Formula; System; Theory; Remark; Result
ZrO₂:Sn (Pca2₁, Sn on 6.25% of cation sites); coherently strained (111) film, 0% biaxial, disorder represented by one Zr₃₀Sn₂O₆₄ quasirandom cell, single ferroelectric domain, 1-axis long, 3-axis parallel to the fluorite-referenced polarization; DFT-LDA; not checked against measurements; effective piezoelectric coefficient d33,f of a clamped film along the film normal -2.06 pm/V
cation-codoped polar orthorhombic HfO₂ containing Ba (6.25% of cation sites) and W (6.25% of cation sites); zero external stress, one Hf₂₈Ba₂W₂O₆₄ SQS supercell, one domain, index 1 for the long axis and 3 for the polar axis, pointing along P relative to fluorite; r2SCAN meta-GGA; not checked against measurements; clamped-film piezoelectric coefficient d33,f along c -6.16 pm/V
Mg and Si co-doped wurtzite GaN (8.33% and 8.33% of cation sites, respectively); (0001) film, εxx = εyy = +2%, single SQS cell (Ga₄₀Mg₄Si₄N₄₈), single ferroelectric domain; DFT-LDA; the same calculation in r2SCAN+rVV10 missed its lab check; effective piezoelectric coefficient d33,f of a clamped film along the film normal 3.28 pm/V
Mg and Ti co-doped wurtzite GaN (16.7% and 16.7% of cation sites, respectively); (0001) film, εxx = εyy = +2%, single SQS cell (Ga₃₂Mg₈Ti₈N₄₈), single ferroelectric domain; DFT-LDA; the same calculation in r2SCAN+rVV10 missed its lab check; effective piezoelectric coefficient d33,f of a clamped film along the film normal 7.15 pm/V
cation-codoped polar orthorhombic ZrO₂ containing Ge (6.25% of cation sites) and Sn (6.25% of cation sites); zero external stress, one Zr₂₈Ge₂Sn₂O₆₄ SQS supercell, one domain, index 1 for the long axis and 3 for the polar axis, pointing along P relative to fluorite; r2SCAN+rVV10; not checked against measurements; clamped-film piezoelectric coefficient d33,f along c -7.84 pm/V
ferroelectric orthorhombic (Pca2_1) Hf₀.₅Zr₀.₅O₂ with 3.12% uncompensated oxygen vacancies (per O site); coherently strained (001) film, -2% biaxial, disorder represented by one Hf₁₆Zr₁₆O₆₂ quasirandom cell, single ferroelectric domain, 1-axis long, 3-axis parallel to the fluorite-referenced polarization; r2SCAN+rVV10; not checked against measurements; effective piezoelectric coefficient d33,f of a clamped film along the film normal -3.29 pm/V
cation-codoped polar orthorhombic ZrO₂ containing La (9.38% of cation sites) and V (9.38% of cation sites); zero external stress, one Zr₂₆La₃V₃O₆₄ SQS supercell, one domain, index 1 for the long axis and 3 for the polar axis, pointing along P relative to fluorite; DFT-LDA; not checked against measurements; clamped-film piezoelectric coefficient d33,f along c -5.30 pm/V
HfO₂ (polar orthorhombic Pca2₁) doped with Li on 6.25% of the cation sublattice and charge-balanced by vacancies on 4.69% of O sites; zero external stress, one Hf₃₀Li₂O₆₁ SQS supercell, one domain, index 1 for the long axis and 3 for the polar axis, pointing along P relative to fluorite; DFT-LDA; not checked against measurements; clamped-film piezoelectric coefficient d33,f along c -0.86 pm/V